Calculated properties

Ti7MoC4 (R3m), neutral Ti interstitial, 24-atom supercell, referenced to the pure elements by r2SCAN => formation energy 4.66 eV
V7Ge (Pm-3), As substituting for Ge, 1 out of 4 by r2SCAN => density of states within about 0.4 eV of the Fermi level 0.948 states/eV per atom
Sc5CoGa4 (P4/mmm), (110) slab, film 9.1 angstroms in thickness by HSE06 (remark: doubtful: it includes the strain energy of another functional's geometry) => surface energy 1.34 J/m²
K2CoV2O7 (P-421m) by MS0 => largest spin moment on one atom 2.619 μB
YNbSe4 (I41/a) by TM => volume 25.9 Å³ per atom
RbScTe2 (R-3m), (11-20) slab, film 8.5 angstroms in thickness by HSE06 => mean distance to the nearest neighbour 3.031 Å, distance between the film's outermost nuclei 7.260 Å, shortest distance between two atoms 2.776 Å
AgZn2InS4 (I-42m), As substituting for S, 1 out of 16 by r2SCAN => lattice constant a 5.578 Å, lattice constant c 11.35 Å, mean distance from the doped site to its 4 nearest neighbours 2.476 Å, change in volume per atom 0.678 %
Ag2CuSnS4 (I-4) by PET-OMat-S (machine-learned potential) => formation energy -0.24 eV per atom